DFT results

| formula | space group | system | functional | computed energy gap [eV] |
|---|---|---|---|---|
| Tl₃AsSeS₂ | Cm, no. 8 | - | PBEsol | 1.05 |
| Ag2CuSn | Pmn21 | (100) surface, 9.2 Å film | r2SCAN | 0.00 |